Simulation summary

| crystal | space group | system | functional | remark | result |
|---|---|---|---|---|---|
| Ta | No. 229 | copper–vacancy pair moving on the tantalum sublattice, bcc | r²SCAN | - | migration energy (E<sub>m</sub>) for three-dimensional transport 1.16 eV; energy of the highest-lying transition state in which the impurity atom moves 1.16 eV; E<sub>a</sub> for diffusion 3.84 eV; E<sub>form</sub>(vacancy) 3.05 eV; E<sub>b</sub> (solute–vacancy, positive = attractive) 0.36 eV |
| Sr<sub>2</sub>MnTeO<sub>6</sub> | No. 87 | (101) slab, terminated by half a layer of Mn over O, from the bulk band edges | r2SCAN+U | - | ionization potential 3.43 eV |
| Ba3MgNb2O9 | P-3m1 | K on Ba's site, site 2d at 1/3 2/3 0.33, in the growth that favours it most | r2SCAN with HSE06 band edges | - | energy of formation for net charge +1 with the electron chemical potential at the VBM 1.26 eV; energy of formation for net charge -1 with the electron chemical potential at the VBM 1.99 eV |
| MgSe<sub>2</sub>O<sub>5</sub> | No. 60 | vacancy on the oxygen sublattice, Wyckoff position 8d at (0.19, 0.21, 0.16) | r2SCAN with HSE06 band edges | further charges may be stable | ZPL position for electron capture by a center of charge +1 2.73 eV; Franck-Condon shift d<sub>FC</sub> for capture of an electron by a center of charge +1 0.78 eV; average phonon energy ⟨ħω⟩ for electron trapping at a defect of charge +1 69 meV; lower limit on the Huang–Rhys factor for electron capture by a center of charge +1 11.3; configuration-coordinate crossing-point barrier for electron capture by the +1 charge state 1.21 eV; peak emission energy E<sub>em</sub> for electron capture at charge +1 (if radiative) 1.95 eV |
| BaHf<sub>2</sub>O<sub>5</sub> | No. 12 | aluminum atom occupying a hafnium lattice site, Wyck. 4i, x/a = 0.29, y/b = 0, z/c = 0.13 | r2SCAN with HSE06 band edges | - | ε(-1/0) − E<sub>v</sub> 0.95 eV; E<sub>c</sub> − ε(-1/0) 4.17 eV |
| CaRuO<sub>3</sub> | No. 62 | Mn in dilute solid solution | r²SCAN | it replaces Ru | E<sub>sol</sub> at the solubility limit 0.04 eV; relaxation volume ΔV<sub>rel</sub> -2.1 Å³ per solute atom; magnetic moment of the solute atom -3.1 μB |
| Ag<sub>2</sub>HgSnSe<sub>4</sub> | No. 31 | fluorine atom occupying a selenium lattice site, 4b (0.26 0.16 0.37), allowed μ<sub>i</sub> giving the lowest defect E<sub>form</sub> | r2SCAN+rVV10 with HSE06 band edges | - | energy of defect formation with the Fermi level at the gap centre 0.92 eV |
| As<sub>2</sub>S<sub>3</sub> | No. 166 | - | r2SCAN+rVV10 | - | energy of exfoliation 19.3 meV/Å^2; energy of exfoliation 44 meV/atom; monolayer ionization potential 5.87 eV; electron affinity of an isolated layer 4.70 eV |
| MgScZr<sub>2</sub>N<sub>4</sub> | No. 74 | neutral vacancy on the magnesium sublattice, magnesium-rich environment | r²SCAN | - | defect formation energy without geometry optimisation 3.37 eV; change in total magnetization 0.0 μB |
| La<sub>5</sub>Si<sub>2</sub>P<sub>2</sub> | No. 64 | (110) slab, terminated by La over La and Si | r2SCAN+rVV10 | - | work function Φ 2.57 eV |
| C<sub>18</sub>H<sub>12</sub>Dy<sub>2</sub>O<sub>14</sub> | No. 2 | (110) slab, terminated by H (out of HO) over O (out of HO), half a layer of H, H (out of HO), O (out of HO) and 2 C | r2SCAN+rVV10 | - | outward relaxation of surface H atoms relative to the slab center -0.17 Å |
| CsSbH<sub>2</sub>Cl<sub>8</sub> | No. 2 | self-trapped hole (STH) | r2SCAN+rVV10 | - | polaron stabilization energy 0.68 eV; level position above the VBM 2.23 eV; structural distortion energy ΔE<sub>dist</sub> 1.55 eV |
| Ti2InC | P63/mmc | - | r²SCAN | - | shortest Ti–C bond length 2.12 Å; shortest Ti–In bond length 3.02 Å |
| wurtzite GaN | No. 186 | zinc atom occupying a gallium lattice site adjacent to the fluorine interstitial | HSE | Zn_Ga–F_i can rearrange into a lower defect; shallow levels aren't counted | minimum stable defect charge q -2 e |
| Fe1.25In0.75O3 | R-3c | random alloy | HSE | - | theoretical band gap 3.44 eV |
| As1.5Ni0.5Se3 | P21/c | random alloy | r2SCAN+rVV10 | The cell didn't keep the structure that is given, since its atoms moved up to 0.9 Å from their sites, so its values are those of a distorted form | mean abs. μ<sub>spin</sub> in Ni spheres 0.43 μB |